Calculated properties

## α-cristobalite SiO2(101) surface with 4.9 single silanol groups per nm², band of the bend of CH bonded to two C and Ru (mixed with the C-C stretch of CH3 bonded to C; C-C stretch of CH2 bonded to C and Ru; the higher in wavenumber of 2 such; one mode per cell) at the reacting site after the step O-H* + Ru(EtCp)(dmpd) → O-Ru(dmpd)* + EtCpH (dmpd = 2,4-dimethylpentadienyl), 1.6 nm² supercell
r²SCAN+rVV10 results
remark: such values missed their lab check in r2SCAN+rVV10; the product may have lower forms
harmonic frequency: 1210 cm⁻¹

## 4H-SiC, F incorporated on the C sublattice complexed with Mg incorporated on the Si sublattice (FC–MgSi), 4H polytype, charge +1, Cs symmetry, local vibrational mode: the only one, mostly of atoms other than the defect's Mg and F
DFT (r2SCAN) results
remark: may depend on the cell's size and k-points; may lie within the host's longitudinal optical band
harmonic vibrational frequency: 973 cm⁻¹

## bare silicon (001) surface with a 2×1 reconstruction, gain peak (mostly the symmetric Ge-H stretch of GeH2 bonded to two Ge) in the infrared difference spectrum (after less before, reacting groups only, field normal to the surface, 20 cm-1 line width) of the step Ge2H6(g) → Ge2H5* + H* (at neighbouring atoms of two dimers in one row (bare Si and bare Ge)), 2.4 nm² supercell
r²SCAN+rVV10 results
remark: the product may have lower forms
harmonic frequency: 2123 cm⁻¹

## bare (0001)-oriented Ru, band of the bend of CH bonded to two C and two Ru (mixed with the bend of CH bonded to two C and Ru; skeletal bend at CH bonded to two C and two Ru; the lower in wavenumber of 2 such; one mode per cell) at the reacting site before the step C5H5* → C5H4* + H* (earlier: Cp is adsorbed alone), 1.0 nm² supercell
rev-vdW-DF2 results
remark: such values missed their lab check in r2SCAN+rVV10
harmonic frequency: 767 cm⁻¹

## β-Si3N4(0001) with 6.0 NH2/nm² and 6.0 NH/nm², band of the bend of CH bonded to two C and Ru (mixed with the C-C stretch of CH bonded to two C and Ru; the highest in wavenumber of 4 such; one mode per cell) at the reacting site after the step N-H* + Ru(EtCp)(dmpd) → N-Ru(EtCp)* + Hdmpd (dmpd = 2,4-dimethylpentadienyl), 1.5 nm² supercell
DFT (PBEsol) results
remark: such values missed their lab check in r2SCAN+rVV10; the product may have lower forms
harmonic frequency: 1380 cm⁻¹

## hydroxylated α-Al2O3(0001), with 15.3 bridging OH per nm², band of the Al-O stretch of O bonded to two Al and Ru (mixed with the bend of CH bonded to two C and Ru; one mode per cell) at the reacting site after the step O-H* + Ru(EtCp)2 → O-Ru(EtCp)* + EtCpH, 1.4 nm² cell
r²SCAN+rVV10 results
remark: such values missed their lab check in r2SCAN+rVV10; the product may have lower forms
harmonic frequency: 777 cm⁻¹

## wurtzite GaN, B incorporated on the Ga sublattice complexed with Sc incorporated on the Ga sublattice (BGa–ScGa), charge +1, Cs symmetry, local vibrational mode: the 3rd highest of 8, mostly of atoms other than the defect's B
HSE06 at r²SCAN's lattice results
harmonic vibrational frequency: 842 cm⁻¹

## clean germanium (100) surface with p(2×2) dimer buckling, band of the C-H stretch of CH2 bonded to C and N (the lower in wavenumber of 2 such; one mode per cell) at the reacting site after the step Hf(NEtMe)4 → Hf(NEtMe)3* + NEtMe*, 1.3 nm² supercell
rev-vdW-DF2 results
remark: the product may have lower forms
harmonic frequency: 2827 cm⁻¹